Simulation summary

compound & symmetry & case & functional & result \\
\hline
BaLaAlHfO6 & F-43m & (110) surface & r2SCAN & E_surf 1.43 J/m^2 \\
Al7Ru9 & Pm-3m & - & r2SCAN & maximum on-site magnetic moment 1.40 μ_B; saturation magnetization 0.00 T; abs(P(E_F)) 0.00 %; magnetic energy difference ΔE = E_other − E_FM (lowest-energy other order) -57 meV per magnetic atom \\